First-principles data

SnMgSb2 in Pna21
functional: HSE
calculated VBM–CBM gap: 1.09 eV

Ti3Al2O in P4132
functional: r²SCAN
density: 4.35 g/cm3
energy relative to the most stable decomposition products: -48 meV per atom
cohesive energy per atom: 5.30 eV atom⁻¹
total density of states (TDOS) at E_F: 0.37 per eV per atom

WAl2O6 in P-31m, temperature: 1600
functional: PET-MAD
difference between the highest and lowest coefficients of linear thermal expansion along the lattice axes over 300–1600 K, from molecular dynamics with a universal machine-learning interatomic potential: 2.3 10⁻⁶/K

C14H8N2Se in P21
functional: r2SCAN+D4
shear modulus G: 3 GPa
tensile modulus: 8 GPa